antiparallel bilayer of Bi2Se3 in AbCaB BaCbA stacking, stacking order: bottom → top, anions: uppercase
functional: r2SCAN+rVV10
remark: not checked against measurements
energy relative to AbCaB CbAcB stacking: 113.35 meV per unit cell
interlayer spacing between the facing atomic planes: 3.731 Å